(11-23) grain boundary in Ru with C in hole 1 and S in hole 2 and its roomy atom taken out by r2SCAN (CP2K, on a learned potential's structure) => specific resistance γ_R 0.695 fΩ m²
oxygen on Rh(111), after 10 L of O2 at 450 K by kinetic Monte Carlo on the mean of r2SCAN and BEEF-vdW => oxygen coverage θ_O 0.39 ML